First-principles data

HSE06 on r2SCAN geometries predicts that an O atom (bonded to 1 Ga and 2 Zn; 2.96 Å from the defect) at an O vacancy holding two H (charge +2; as one H on metal and a hydroxyl; the missing O was bonded to 2 Ga and 1 Zn; nearest metals Ga at 1.8 Å, Zn at 2.0 Å, Ga at 2.7 Å, Zn at 3.1 Å and Zn at 3.6 Å) in InGaZnO₄ (amorphous, low density, 5.24 g/cm³) (remark: such values missed their lab check; a learned potential made the glass; the sign means little, as η is near 1) has a nuclear quadrupole coupling constant C_Q of ¹⁷O of -4.73 MHz.